DFT results

CrVO4-type PVO4 in Cmcm, #63, uniaxial [100] strain of -2.4% | GGA-PBE (remark: not the ground state) | total magnetic moment per atom 0.33 μ_B/atom